Simulation summary

Compound	Case	Method	Remark	Mean nearest-neighbor distance of F [Å]	Shortest nearest-neighbor distance of F [Å]	Longest nearest-neighbor distance of F [Å]	Displacement of F from the lattice site [Å]	Magnetic moment per dopant [μB]	Mean nearest-neighbor distance of the replaced atom in the undoped host [Å]
2H-MoSe2 (P63/mmc) with F on 6.25% of the Se sites (2.0×10²¹ cm⁻³)	bulk layered crystal, periodic array of neutral dopants, at the undoped r2SCAN+rVV10 lattice, site symmetry m	r2SCAN+rVV10	not checked against measurements; another form is close in energy, and other methods may prefer it	2.345	2.166	2.702	0.44	1	2.530